Calculated properties

O5 Ta2 in Pmmn, +2.25% (001) biaxial strain by DFT (PBEsol) (remark: without LO-TO splitting) => highest phonon wavenumber at q = 0 (without LO–TO splitting) 901 cm^-1
MgZn5O6 in P3m1, -0.8% biaxial strain in the (10-10) plane by DFT (PBE) (remark: doubtful: the differences between the cells may be largely numerical noise or rounding) => effective mass of electrons 0.18 m₀
Al1 Hf2 K1 O6 in P4/mmm by DFT (PBEsol) => mean atomic volume 13.0 Å^3/atom
Ba1 Be3 O4 in P-62c by DFT (PBE) => cell length a 4.683 Å, cell parameter along the c axis 9.274 Å, mass density 4.306 g/cm^3, mean distance to the closest neighbouring atom 1.740 Å
ordered EuS₀.₅Te₀.₅ in P4/mmm by SCAN => magnetization M 3.50 μ_B/atom
Cu1 Ir1 Ni1 in P3m1 by DFT (PBEsol) (remark: doubtful: it includes the strain energy of another functional's geometry) => formation energy from the elements 0.09 eV/atom
Lu1 Nb1 Si2 in Pmc2₁ by r2SCAN+SOC => computed energy gap 0.00 eV
Au2 Br3 Rb1 in Cmcm by DFT (PBE) => effective mass of electrons 0.45 m₀
NbFeB in P-62m by DFT (PBE) (remark: doubtful) => N(E) within ~0.2 eV of EF 0.693 states/eV per atom, spin polarization around the Fermi energy 0.09 %, maximum local spin moment 0.141 μ_B
Mg1 O3 Si1 in Cm by HSE06@PBE => computed minimum direct energy gap 3.438 eV [experiment: Mg1 O3 Si1 (enstatite, Pbca): band gap 8.8 eV (300 K, normal-incidence specular reflectance)]
Ca1 O6 Pb1 Zr2 in P4/mmm by DFT (PBE) => mass density 6.066 g/cm^3, mean distance to the closest neighbouring atom 2.240 Å, cell length a 4.158 Å, cell parameter along the c axis 8.325 Å, average Zr-site bond length (6 nearest neighbors) 2.080 Å
Ta7NbC8 in C2/m, +1% biaxial strain in the (001) plane by PET-OMat-S (machine-learned potential) => elastic strain energy 3.667 meV atom⁻¹, mean biaxial stress (tension positive) 5.197 GPa
C1 Nb1 in P6₃/mmc by DFT (PBE) => formation energy from the elements -0.47 eV/atom [experiment: C1 Nb1 (Fm-3m): formation enthalpy -138.9 kJ/mol (298 K)]
Pt1 S4 Sn1, two-dimensional crystal by DFT (PBE) => cell length a 3.638 Å, b-axis length 6.286 Å, mean distance to the closest neighbouring atom 2.437 Å, thickness excluding van der Waals radii 2.810 Å
Ag2 Cu3 Ni1 Sn2 in Pm, under uniaxial strain of +2% in the [001] direction by DFT (PBEsol) => mean atomic volume 15.1 Å^3/atom
O3 W1 in Cmcm, under uniaxial strain of -3% in the [100] direction by MACE-MPA-0 (machine-learned potential) => frequency of the lowest Γ-point optical mode (negative values denote imaginary frequencies) -84.74 cm^-1